Computed values

α-cristobalite SiO2(101) with 4.9 single silanols per nm², band of the bend of OH bonded to Si (mixed with the motion of the slab's own bonds; the lower in wavenumber of 2 such; 2 modes per cell) at the reacting site after the step O-SiMe3* + ZrCl4 → O-ZrCl3* + SiMe3Cl (earlier: SiMe3(NMe2) binds at O-H and loses NMe2 as HNMe2), 1.6 nm² cell; DFT (PBEsol) (remark: such values missed their lab check in r2SCAN+rVV10; the product may have lower forms; less sure, as it couples to atoms that were held); mean harmonic wavenumber weighted by IR intensity 847 cm⁻¹